First-principles data

formula & space group & case & method & lowest optical phonon at the zone centre (negative if imaginary) [cm⁻¹] \\
\hline
GeLi$_{2}$S$_{6}$W & R3, #146 & - & PET-OMat-S (machine-learned potential) & -46.66 \\
As$_{2}$Pt & Pa$\bar{3}$, #205 & - & PET-MAD-S 1.6 (machine-learned potential) & 96.76 \\
CP$_{2}$Th & R$\bar{3}$m, #166 & in the unit cell of ThB$_{2}$C & MACE-MPA-0 (machine-learned potential) & -467.8 \\
CuPt-ordered GaAlAs2 & R3m & +1.5% uniaxial strain along [0001], other dimensions held & PET-OMat-S+D3(BJ) (machine-learned potential) & 62.58 \\